Computed values

formula, symmetry, method, minimum atomic pair distance r_min [angstrom]
BiAsTe3, P21/m, DFT (PBEsol), 2.770
V5Se2S2, C2/m, r2SCAN meta-GGA, 2.320
LuO2, C2/m, HSE06 hybrid DFT, 1.443
Cu2CdSiS3Se, Cm, HSE06 hybrid DFT, 2.143
RbCl2F, Cm, r2SCAN meta-GGA, 2.063
Ti2Fe3Pt4, C2/m, DFT (PBEsol), 2.626
LiBa2AlS4, P21/m, HSE06 hybrid DFT, 2.241
PtPdSi2, P21/m, r2SCAN meta-GGA, 2.425
CuI2Br, P21/m, r2SCAN meta-GGA, 2.459
Ti2Nb2C3, C2/m, r2SCAN meta-GGA, 2.115
InAu5Sb2, P21/m, r2SCAN meta-GGA, 2.713
Nb4W3Mo4, C2/m, r2SCAN meta-GGA, 2.740
GdScO3, P21/m, DFT (PBEsol), 1.991
BiGaSe3, P21/m, HSE06 hybrid DFT, 2.330
Ti6C3O2, C2/m, r2SCAN meta-GGA, 2.047
CaLaAgTe3, P21/m, DFT (PBEsol), 2.801
Ni2Zr3Ge4, C2/m, r2SCAN meta-GGA, 2.306
Rh3Ni7, C2/m, DFT (PBEsol), 2.494
RbHgSbSe3, P21/c, HSE06 hybrid DFT, 2.589
Ba2Mg2ScBi4, C2/m, r2SCAN meta-GGA, 2.868
RbFeS2, C2/c, DFT (PBEsol), 2.130
Rb2MoO2S2, C2/c, HSE06 hybrid DFT, 1.732
CoTiRhSe4, Cm, r2SCAN meta-GGA, 2.429
La2Fe2Al2C, C2/m, r2SCAN meta-GGA, 1.766